[Boltzmann equation in PET-MAD, on a structure that the potential relaxed and DFT didn't] BSCl (P6₃mc, no. 186), temperature: 300, grain: 20: κl,avg (grain size 20 nm, 300 K, MLIP-BTE) = 10.81 W/m·K
[Boltzmann equation in PET-MAD, on a structure that the potential relaxed and DFT didn't] PbMg₄GeV₂O₁₂ (I4̄2d, no. 122), temperature: 300: relative weight of the Wigner coherence term in κ_lat at 300 K (BTE with an ML interatomic potential) = 42.10 %, relative weight of the four-phonon channel in the scattering of phonons that carry heat, from MLIP-based Boltzmann transport at 300 K = 3.9 %, mean free path above which phonons carry half of the heat at 300 K (Boltzmann transport, machine-learned potential) = 24.3 nm, κ_lat (a axis, 300 K, MLIP-BTE) = 1.95 W/m·K, lattice thermal conductivity κb at 300 K from BTE calculations with an ML potential = 1.95 W/m·K, κph ∥ c (300 K, BTE, ML potential) = 1.54 W/m·K
[PBEsol+DMFT at 600 K with no U on the anions] InFeO₃ (Pnma, no. 62), double counting: following, bands: pbesol, kelvin: 600, wavelength: 633 (remark: as a metal, which may be false): paramagnetic-phase gap from DMFT optics = 0.0 eV, reflectivity at 633 nm (DMFT) = 16 %, DMFT absorption coefficient at 633 nm = 2.5 per μm, DMFT optical conductivity integrated up to 0.5 eV, normalized to the band-structure value = 3 %, α_sol (flat metal surface, DMFT) = 84 %, DMFT-calculated visible light transmission (VLT) through a 10 nm metal layer = 87 %
[r²SCAN] LaGeSbO6 (P312), (10-10) surface (remark: may be polar): specific surface energy = 1.4 J/m2
[Eliashberg theory (on r²SCAN's linear response, with PBEsol's spin-orbit correction)] Sn₃Ni (P6₃/m, no. 176): λ⟨ω²⟩ (r2SCAN, with any SOC correction) = 66 meV², Allen-Dynes logarithmic average frequency ωln (r2SCAN, any SOC correction included) = 8.7 meV
[r²SCAN+U] V₃Pb₄KO₁₂ (P6₃, no. 173): cell volume per atom = 16 Å³ per atom
[HSEsol] BiYO₃ (R3c, no. 161): cell volume per atom = 15 Å³ per atom
[r²SCAN] Pd₂CaAs₂ (I4/mmm, no. 139): calculated density = 7.07 g/cm^3, formation energy with respect to competing phases = 15 meV atom⁻¹, cohesive energy = 4.00 eV/atom, N(EF) = 0.35 per eV per atom
[r²SCAN+rVV10] Be2PN3 (Cmc21): rigidity modulus = 195 GPa, elastic modulus (E) = 459 GPa
[r²SCAN] Ni2GeO4 (Fd-3m), temperature: 300 (remark: without scattering by spins): max. principal κL (300 K, BTE, r2SCAN) = 34.32 W/m·K, average lattice thermal conductivity κL at 300 K without isotope scattering (Boltzmann transport equation, r2SCAN) = 35.48 W/m·K, lattice contribution to the thermal conductivity along a at 300 K (Boltzmann transport, r2SCAN functional) = 34.32 W/m·K, phonon thermal conductivity along b at 300 K from r²SCAN Boltzmann transport calculations = 34.32 W/m·K, κph ∥ c (300 K, BTE, r2SCAN) = 34.32 W/m·K
[TASK] NaBaMgGaSe4 (I-4): calculated Eg^dir − Eg (TASK) = 0.30 eV
[r²SCAN0] Hf₂YRbO₆ (P2/m, no. 10): ΔEf = -3.5 eV/atom
[HSE] SnTi₂O₆ (P3̄1m, no. 162): calculated VBM–CBM gap = 3.5 eV
[r²SCAN, quasi-harmonic to first order] Co₄Mn₄SbAs₃ (P4̄3m, no. 215): average linear CTE at 300 K (r2SCAN) = 12.8 ppm/°C, mean αL (r²SCAN, 300–1000 K) = 13.8 ppm/°C, average Grüneisen parameter at 300 K (r2SCAN) = 1.63, r2SCAN thermal pressure coefficient at 300 K = 4.29 MPa/K
[HSE] Rb2Tl2HgMn5Te8 (P21212): calculated VBM–CBM gap = 1.8 eV
[r²SCAN] Pb₅GaY₂ (P4/mmm, no. 123): calculated density = 9.82 g/cm^3, formation energy with respect to competing phases = 64 meV atom⁻¹, cohesive energy = 3.51 eV/atom, N(EF) = 0.47 per eV per atom
[r²SCAN] ReDy₆O₁₂ (R3̄, no. 148) (remark: 4f moments left out; the magnetic order is undecided): maximum local magnetic moment = 0.44 Bohr magnetons
[r²SCAN] NiBe7 (Fm-3m), spin-orbit: if heavy: electron-phonon-coupling-weighted log-average phonon energy = 38.7 meV, clean-limit London penetration depth (r2SCAN, with any spin-orbit correction) = 32 nm, intrinsic coherence length ξ0 (r²SCAN, SOC-corrected where applicable) = 1124 nm, λ⟨ω²⟩ (r2SCAN, with any SOC correction) = 1050 meV²
[Boltzmann equation in r²SCAN+U] MnNiZnF₆ (P4₂nm, no. 102), temperature: 300 (remark: without scattering by spins): r2SCAN+U direction-averaged lattice thermal conductivity κL at 300 K = 6.70 W/m·K, smallest principal value of the lattice thermal conductivity tensor at 300 K from the Boltzmann transport equation with r²SCAN+U = 6.17 W/m·K, κ_lat anisotropy ratio (max/min) at 300 K from BTE calculations using r2SCAN with a Hubbard U correction = 1.27
[r²SCAN] ZnZr6S4 (Cmcm): spectral width of the hyperbolic region = 0.00 eV, CIE 1976 a,b chroma = 6, lightness L* = 79, a* (+ red, − green) = -1, b* = 6, minimum plasma energy over polarizations = 1.65 eV
[Meep, on r²SCAN] AlBeCaSiSb (P3m1, no. 156): wire-grid PER at 365 nm = 50.0 dB, transmission of the wire grid at 365 nm = 59 %
[r²SCAN] Al₄GaAs₅ (R3m, no. 160): calculated density = 4.01 g/cm^3, formation energy with respect to competing phases = 1 meV atom⁻¹, cohesive energy = 3.75 eV/atom
[r²SCAN] wurtz-stannite HgCu₂SiSe₄: max. principal κL (300 K, BTE, r2SCAN) = 1.38 W/m·K
[r²SCAN+rVV10] AgAlSe2 (Pna21): calculated density = 4.99 g/cm^3, formation energy with respect to competing phases = -35 meV atom⁻¹, cohesive energy = 3.79 eV/atom [lab value: AgAlSe2 (chalcopyrite, I-42d): density = 5.07 g/cm³ (X-ray)]